First-principles data

Within DFT-r2SCAN, a neutral Ti-on-Ta antisite in TiNb2TaC4 [P2/m] (32-atom cell) is found to have an average displacement of first-nearest-neighbor atoms away from the defect site of -0.010 angstrom and a displacement d_max of the most displaced host atom of 0.021 angstrom.

Within DFT-PBE, a sheet of NbMoReS6 [Cm] (3 layers) (remark: doubtful) is found to have an electron affinity of 4.61 eV.

Within optB88-vdW, a neutral Cr-on-V antisite in MgVCrO4 [Imma] (28-atom cell, from the pure elements) (remark: doubtful: it includes the strain energy of another functional's geometry) is found to have a formation enthalpy of 0.88 eV.

Within r2SCANh, a (1 0 0) slab of HfSi4C5 [I-4, #82] (10.6-Å-thick slab) (remark: doubtful: the step to a band edge, which was taken from another method's bands, may not hold here) is found to have a calculated lowest direct band-gap energy E_dir of 0.719 eV.

TaNb2AlCN3 [Pmm2, #25] was studied in DFT-PBEsol (remark: doubtful: it includes the strain energy of another functional's geometry), where its ΔE_mix vs. Pmm2 Nb3AlCN3 and Pmm2 Ta3AlCN3 equals 7.690 meV per atom.

Within DFT-HSE06, Sn3SiC4 [P-43m, #215] is found to have a calculated largest energy gap near the Fermi level of 2.388 eV and a calculated highest occupied to lowest unoccupied eigenvalue gap of 2.388 eV.

Within PET-OMAD-S (machine-learned potential), Mg2ZnS3 [I-4m2] is found to have a volume of 21.4 A^3/atom.

Hg2ZnSeTe2 [I-4m2, #119] was studied in DFT-PBE, where its volume equals 32.3 A^3/atom.

CaMg2Sb2 [P-3m1] was studied in DFT (LDA), where its calculated largest energy gap near the Fermi level equals 0.769 eV and its calculated highest occupied to lowest unoccupied eigenvalue gap equals 0.769 eV.

A (11-20) slab of Mg5S3Se2 [R3m, #160] (6.2-Å-thick slab) was studied in DFT-HSE06, where its calculated lowest direct band-gap energy E_dir equals 3.845 eV.

Within optB88-vdW, Nb2CP MAX phase is found to have an average DOS within approximately ±0.4 eV of the Fermi level of 0.347 states/eV per atom.

The (101) surface of Li2PdH4 [I4/mmm] (3.7 Å film) was studied in DFT-PBEsol, where its VBM depth below vacuum equals 5.75 eV.

The (001) surface of CrB-type YbSi [Cmcm] (7.7 Å film) was studied in DFT-PBEsol, where its work function equals 3.57 eV.

A neutral S_Mo center (site 2 of 2) in WMo3S6Se2 [P-6m2, #187] (36-atom supercell) was studied in DFT (LDA), where its calculated highest occupied to lowest unoccupied eigenvalue gap equals 0.000 eV.

Within DFT-PBEsol, a (0 0 1) slab of MnP-type VAs [Pnma, #62] (9.4-Å-thick slab) is found to have a work function of 4.69 eV.

Ga4AlAs4Sb [Cm, #8] was studied in DFT-PBE, where its calculated bandgap energy equals 0.50 eV.